DFT results

a single Mo adatom on Co(0001) with Al in a quarter of its top layer was studied in RPBE (remark: the added element's arrangement is assumed), where its minimum adatom–Co distance in the ground-state adsorption geometry equals 2.23 Å, its height above the topmost atom of the clean surface at the most stable adsorption site equals 1.38 Å, its Bader charge at the most stable site equals 0.30 e and its unsigned Hirshfeld spin moment of the adatom in its ground-state adsorption site equals 0.55 μ_B.